Computed values

rhombohedral Ag5Cu3 intermetallic (R-3m) was studied in BEEF-vdW, where its ΔH_f equals 0.1 eV/atom. Within PBEsol, trigonal hafnium niobium carbide Hf2NbC3(10-10) surface (P-3m1) (film thickness 11.1 Å) is found to have a density of states N(E) averaged over approximately E_F ± 0.2 eV of 0.344 states/eV per atom. CoPd5Cu6Sn4 (Fmmm) was studied in PBEsol, where its magnetic moment per atom equals 0.1 μB per atom. Within HISS, a neutral Ge vacancy in Y4Ir7Ge6 (Im-3m) (34-atom cell) is found to have a density of states N(E) averaged over approximately E_F ± 0.4 eV of 0.353 states/eV per atom. The (110) face of tetragonal RuIr4Co3 intermetallic (P4/mmm) (film thickness 7.5 Å) was studied in PBEsol, where its density of states N(E) averaged over approximately E_F ± 0.2 eV equals 1.427 states/eV per atom, its spin polarization near E_F equals -12.78 % and its max. atomic spin moment m_s equals 1.491 Bohr magnetons. Within r²SCAN, a neutral Ni vacancy (next to 8 Mo and 4 W) in W3Mo3Ni2 (P4mm) (32-atom cell) is found to have a density of states N(E) averaged over approximately E_F ± 0.4 eV of 0.849 states/eV per atom. Within r²SCAN, tetragonal AlBAs2(100) surface (P-4m2) (film thickness 16.4 Å) is found to have an ionisation energy of 4.8 eV. Si substituting for Al in LaNiAl (P21/c) (1 in 8) was studied in r²SCAN+SOC (remark: doubtful: it includes the strain energy of another functional's geometry), where its substitutional energy equals -0.7 eV. A neutral Ga vacancy (14-fold site) in CrRh4Ga3 (R-3m) (32-atom cell, from the pure elements) was studied in PBEsol, where its formation energy E_f equals 2.4 eV. A sheet of ZrF4 (Ccce) (3 layers) was studied in rVV10, where its electron band mass equals 2.57 m0. Sb substituting for Ge (site 2 of 3) in Sn3Ge5 (Fmm2) (1 in 20) was studied in PBEsol, where its density of states N(E) averaged over approximately E_F ± 0.4 eV equals 0.150 states/eV per atom. orthorhombic Ta2RuNi5 intermetallic (Cmmm) was studied in SevenNet-l3i5 (machine-learned potential), where its Voigt–Reuss–Hill shear modulus equals 63.99 GPa, its Hill Young's modulus E_H equals 175.1 GPa, its maximum zone-centre phonon frequency ω_max of the modelled cell equals 260.2 cm^-1, its Voigt-Reuss-Hill Poisson ratio ν_VRH equals 0.368, its v_L (polycrystal) equals 5.025 km s⁻¹ and its isotropic aggregate V_S equals 2.297 km s⁻¹.